Computed values

## O in place of one Mo atom 1.5 Å below the Si-terminated Mo3Si(110) surface, O relaxes off the site
rev-vdW-DF2 results
remark: metastable, as the impurity lies lower away from the site
height of O relative to the top atomic plane of the clean surface: -0.06 Å
shift of O from its lattice site: 1.84 Å
distance between O and the closest Si atom: 1.74 Å
distance between O and the closest Mo atom: 2.02 Å
atoms-in-molecules (AIM) charge of oxygen: -1.33 e
maximum host-atom displacement Δr$_{max}$: 0.37 Å